Simulation summary

KZr2In3 (space group I4/mmm); r2SCAN+rVV10; bulk modulus B 18 GPa
Ca2Gd4Al7Si3O23N (space group C2); r2SCAN meta-GGA; crystallographic density Dx 5.20 g/cm³; E_compound − E_competing phases 33 meV/atom; E_coh 6.56 eV per atom
PtBaGe (201) (space group P2_13); r2SCAN meta-GGA; surface energy γ 0.93 J/m^2
YMg5Zn14O(OH)20F19 (space group P1); r2SCAN meta-GGA; net magnetic moment μ 0.00 Bohr magnetons per atom
Ti3MoN4 (space group I4/mmm); r2SCAN meta-GGA; net magnetic moment μ 0.00 Bohr magnetons per atom
ZnCu2LaSr2Si3 (space group Cmcm); DFT-LDA; E_f -0.48 eV per atom
Pd5AgLa2S8 (space group Pmmm); GGA-PBEsol; E_f -0.99 eV per atom
Li5K27Si32 (space group P1); HSE06 hybrid DFT; E_f -0.09 eV per atom